- amorphous SiO2/largely crystalline HfO2 with an oxide layer of W, at 10.9×10¹⁴ cations/cm²: r2SCAN (remark: a learned potential made the glass; this method failed its lab check) threshold shift -0.392 V, added thickness 6.524 Å